DFT results

## trigonal SnEuN₂ (P3m1, trigonal)
PET-OMat-S (machine-learned potential) results
remark: without LO-TO splitting
ω_max(Γ): 577 cm^-1

## L11 PtCo(10-10) surface (R-3m, rhombohedral), 4.7 Å thick film
PBE results
magnetization M: 1.17 μB per atom

## tetragonal SiAl₇ (P4/mmm, tetragonal), neutral Al on the Si site, 32-atom supercell, Si-rich conditions
PBE results
remark: doubtful: it includes the strain energy of another functional's geometry
defect formation energy: -0.44 eV

## monoclinic Al₄GaInN₆ (Cm, monoclinic), neutral In on the Al site (site 2 of 4), vs. pure elements, 36 atoms/cell
PET-OMat-S+D3(BJ) (machine-learned potential) results
defect formation energy: 3.45 eV

## Sc4InGaN6 (C2/m), neutral Sc vacancy (site 2 of 2), 24-atom cell, from the pure elements
PBE results
defect formation energy: 8.96 eV

## cubic Fe₂TaSc (Fm-3m, cubic), Ni on the Fe site, substitution level 1/16
PET-OMat-S (machine-learned potential) results
energy of substitution: 0.00 eV

## rhombohedral CdPb₃S₄(11-20) surface (R-3m, rhombohedral), 8.2 Å thick film
PBE results
valence band maximum below the vacuum level: 4.82 eV

## tetragonal MgPbO₂(100) surface (P4/nmm, tetragonal), 4.8 Å thick film
PBE results
surface energy σ: 1.04 J/m2

## GeSi3O8 (C2/m)
PBE results
unit-cell parameter a: 8.575 Å
b-axis lattice constant: 5.499 Å
unit-cell parameter c: 4.299 Å

## orthorhombic NbLaPb₂S₃O₃ (Pmm2, orthorhombic)
PBE results
direction-averaged hole mass m_h (harmonic mean): 1.007 mₑ

## orthorhombic SnGeCSi₅ (Amm2, orthorhombic)
PBEsol results
average distance between C and its 4 nearest neighbours: 2.003 Å

## monoclinic AlScGaInO₆ (Cm, monoclinic)
PBE results
formation energy per atom: -2.37 eV atom⁻¹

## NbSiC2 (P63mc), (11-20) surface, 6.4 Å film
PET-MAD-S 1.6 (machine-learned potential) results
surface energy σ: 1.88 J/m2

## WMo3N4 (P-3m1), Sb substituting for W, 1 in 4
PBEsol results
DOS within ~0.4 eV of E_F: 0.382 states/eV per atom

## Li4NH, (001) film, about 10 Å thick
BLYP results
valence band maximum below the vacuum level: 1.81 eV

## CuAu-ordered Al₀.₅Ga₀.₅N, Ge on the N site, substitution level 1/16
WC results
remark: doubtful: it includes the strain energy of another functional's geometry
energy of substitution: 6.32 eV